r2SCAN+D4 gives a (0001)-oriented surface of Li4Ag2Te3 in P-3m1, #164 an ionization energy of 4.58 eV. r2SCAN+rVV10 predicts that a (130)-oriented surface of Sr2MgBi2 in Cmc21, #36 has an ionization energy of 3.35 eV. r2SCAN+rVV10 predicts that a (10-1)-oriented surface of CrVO2(OH)2 in P21/c, #14 has an ionization energy of 3.87 eV. r2SCAN meta-GGA gives a (010)-oriented surface of arsenopyrite-type OsAsS an ionization energy of 5.07 eV.